1. CdHg5S2Se4 (space group #1), -0.5% biaxial strain parallel to (001): PBEsol softest optical mode frequency at q = 0 (negative if unstable) 21.21 1/cm
2. In2Ga3Al2P7 (space group #160): PET-MAD-S 1.6 (machine-learned potential) softest optical mode frequency at q = 0 (negative if unstable) 39.20 1/cm, orientation-averaged phonon thermal conductivity at 300 K 27.12 W/(m K), basal-plane (⊥ c) lattice thermal conductivity at T = 300 K 32.30 W/(m K), c-axis lattice thermal conductivity at 300 K 16.76 W/(m K), κ_l,avg (300 K, no isotope scattering) 27.59 W/(m K)
3. B19 WIr, -0.75% biaxial strain parallel to (010): r2SCAN softest optical mode frequency at q = 0 (negative if unstable) 94.09 1/cm
4. Cs5H3F2 (space group #12), -1.2% biaxial strain parallel to (001): PBEsol softest optical mode frequency at q = 0 (negative if unstable) 36.74 1/cm, ⟨ε_∞⟩ 2.951, static refractive index n(0) averaged over directions 1.718